CaPdCuGe2 (I-4m2) | SevenNet-0 (machine-learned potential) | formation enthalpy: -0.55 eV atom⁻¹
LuKO₂ (P6₃/mmc) | SevenNet-0 (machine-learned potential) | formation enthalpy: -2.87 eV atom⁻¹
NiAuSn2 (P-3m1) | DFT-PBEsol | formation enthalpy: -0.28 eV atom⁻¹
Ca2GeTe3 (P-3m1) | DFT (r2SCAN) | formation enthalpy: -1.23 eV atom⁻¹
TiGeSi (P4/mmm) | hybrid DFT (HSE06) (remark: doubtful: it includes the strain energy of another functional's geometry) | formation enthalpy: -0.27 eV atom⁻¹
RhGe₂ (Fm3̄m) | OFR2 | formation enthalpy: -0.29 eV atom⁻¹
ZnMnGe (P4/nmm) | DFT (r2SCAN) (remark: not the ground state) | formation enthalpy: -0.08 eV atom⁻¹
K2ZnPbO4 (P2/m) | DFT (LDA) (remark: doubtful: it includes the strain energy of another functional's geometry) | formation enthalpy: -1.54 eV atom⁻¹
Sn₂WNb₃ (Amm2) | hybrid DFT (HSE06) | formation enthalpy: -0.07 eV atom⁻¹
SrAgIrGe2 (I-4m2) | vdW-DF-cx (remark: doubtful: it includes the strain energy of another functional's geometry) | formation enthalpy: -0.38 eV atom⁻¹
Zn₂AgNiSr (Cmcm) | hybrid DFT (HSE06) | formation enthalpy: -0.14 eV atom⁻¹
FeRh2In (P4/mmm) | N12 | formation enthalpy: -0.21 eV atom⁻¹
NiAg₂W (Pmmm) | DFT (LDA) | formation enthalpy: 0.54 eV atom⁻¹
V₄CoTiHf₂Ge₄ (Amm2) | PET-OMat-S (machine-learned potential) | formation enthalpy: -0.40 eV atom⁻¹
ordered Hf₀.₅Ti₀.₅Si (Amm2) | rev-vdW-DF2 | formation enthalpy: -0.76 eV atom⁻¹
Cu₂SiS₃ (Imm2) | DFT-PBEsol | formation enthalpy: -0.49 eV atom⁻¹
Al₃CuP₂S₂ (P4̄m2) | DFT (r2SCAN) | formation enthalpy: -0.85 eV atom⁻¹
Fr2RbBiH2F4 (I4/mmm) | DFT (r2SCAN) | formation enthalpy: -1.85 eV atom⁻¹
TaCsOBr₃Cl (P1) | DFT (r2SCAN) | formation enthalpy: -1.95 eV atom⁻¹
WMoRu4Ir2 (Amm2) | LAK (remark: doubtful: it includes the strain energy of another functional's geometry) | formation enthalpy: -0.23 eV atom⁻¹
NaYO₂ (C2/m) | DFT-PBEsol (remark: doubtful: it relaxed to a cell whose proportions differ from the given one's by over 8%) | formation enthalpy: -2.85 eV atom⁻¹
AgSrSb (P6̄m2) | hybrid DFT (HSE06) (remark: doubtful: it includes the strain energy of another functional's geometry) | formation enthalpy: -0.80 eV atom⁻¹
InYSe₂ (R3̄m) | DFT (LDA) (remark: doubtful: it includes the strain energy of another functional's geometry) | formation enthalpy: -1.30 eV atom⁻¹
ordered ZrGa₀.₅Al₁.₅ (R3̄m) | DFT-PBEsol | formation enthalpy: -0.57 eV atom⁻¹
ordered Ta₀.₅Nb₀.₅C (P6̄) | DFT (r2SCAN) | formation enthalpy: -0.19 eV atom⁻¹
RuRbO₃ (R3̄m) | hybrid DFT (HSE06) | formation enthalpy: -1.08 eV atom⁻¹
In₄RuFe₃Sc₄ (Imm2) | DFT-PBEsol | formation enthalpy: -0.21 eV atom⁻¹
Al6GaP3As4 (R3m) | rVV10 | formation enthalpy: -0.54 eV atom⁻¹
Pd₂CaP₄ (I4/mmm) | r2SCAN-L | formation enthalpy: -0.55 eV atom⁻¹
H₄SnNCl₃ (R3) | MACE-MPA-0 (machine-learned potential) | formation enthalpy: -0.89 eV atom⁻¹
Al₄V₂Sc (I4/mmm) | DFT-PBEsol | formation enthalpy: -0.36 eV atom⁻¹
MgCu₅ (R32) | DFT-PBEsol | formation enthalpy: -0.01 eV atom⁻¹